* YPd5Ga2 intermetallic in #139, (001) facet, top layer Ga, then 2 Pd: r2SCAN meta-GGA mean in-plane tensile surface stress 0.6 N/m
* BaPtZnSn2 intermetallic in #129, (112) facet, top layer Pt, then Sn: r2SCAN meta-GGA mean in-plane tensile surface stress 0.4 N/m
* L12 ZrIr3, (100) facet, top layer a half-occupied layer of Ir, then ZrIr: r2SCAN meta-GGA mean in-plane tensile surface stress 1.5 N/m
* La9Ru4In5 intermetallic in #139, (001) facet, top layer 4 La, then LaRu4In5: r2SCAN meta-GGA mean in-plane tensile surface stress 1.8 N/m
* MgMnRh4Ga2 intermetallic in #123, (101) facet, top layer a half-occupied layer of MgMn, then 2 Rh: r2SCAN meta-GGA mean in-plane tensile surface stress 2.3 N/m
* W in Pm-3n, (100) surface, ending in half a plane of W over 3 W: r2SCAN meta-GGA mean in-plane tensile surface stress 3.5 N/m
* barium silver arsenide (BaAg2As2) in #139, (001) facet, top layer a half-occupied layer of Ba, then As: r2SCAN meta-GGA mean in-plane tensile surface stress 0.6 N/m
* Sr13Al6Si8O in #12, (010) facet, top layer Sr13Al6Si8O, then Sr13Al6Si8O: r2SCAN meta-GGA mean in-plane tensile surface stress 0.5 N/m
* barium iridium silicide (BaIr2Si2) in #14, (100) facet, top layer Si, then Ir: r2SCAN meta-GGA mean in-plane tensile surface stress 0.0 N/m
* La5RuPb3 intermetallic in #193, (11-20) facet, top layer La, then 2 Pb: r2SCAN meta-GGA mean in-plane tensile surface stress 0.6 N/m
* Ce3Tl5 intermetallic in #63, (110) facet, top layer a half-occupied layer of Tl, then Ce: r2SCAN meta-GGA mean in-plane tensile surface stress 0.6 N/m
* thallium bismuth telluride (TlBiTe2) in #166, (10-11) facet, top layer a half-occupied layer of Bi, then Te: r2SCAN+rVV10 mean in-plane tensile surface stress 0.1 N/m